Q: What does rev-vdW-DF2 give for adsorbed MoO2Br2 on Mo(110) with preadsorbed NH at 10.7 per nm² (simulation cell of 1.12 nm² in the surface plane) (remark: the layer rearranges into a higher form than its reference, and a lower one may exist)?
A: The shortest bond from adsorbate Mo to surface Mo is 2.98 angstrom, the smallest bond length between O of the adsorbate and Mo of the surface is 2.04 angstrom, the maximum Mo–Br bond distance in the adsorbate is 2.56 angstrom and the maximum Mo–O bond distance in the adsorbate is 2.01 angstrom.

Q: What does rev-vdW-DF2 give for Mo((CH3)3CNH)((CH3)3CN)(NH3) adsorbed on Mo/N-terminated β-Mo2N(001) (remark: the program warned about an electronic state)?
A: The shortest bond from adsorbate Mo to surface Mo is 2.42 angstrom, the smallest bond length between N of the adsorbate and Mo of the surface is 2.06 angstrom, the maximum C-C bond length within the adsorbate is 1.54 angstrom, the maximum Mo–N bond distance in the adsorbate is 2.30 angstrom and the maximum C–N bond distance in the adsorbate is 1.50 angstrom.